Compound & Symmetry & Case & Theory & Result \\
\hline
Rh₂₃CrNb₈ & P4/mmm & - & r²SCAN & maximum local moment m_max 2.85 Bohr magnetons; spontaneous magnetization 0.06 T; absolute DOS spin polarization at EF 7 %; min(E_non-FM) − EFM 23 meV per magnetic atom \\
GaSbO₄ & Cmmm & (010) surface plane & r²SCAN & surface energy per unit area 0.64 J/m2 \\
NiTaCs₂S₄ & C2/c & (100) surface plane & r²SCAN+rVV10 & surface energy per unit area 0.24 J/m2 \\
alpha-BiAsO₄ & - & - & DD-r²SCANH with spin-orbit coupling & calculated E_gap 5.13 eV \\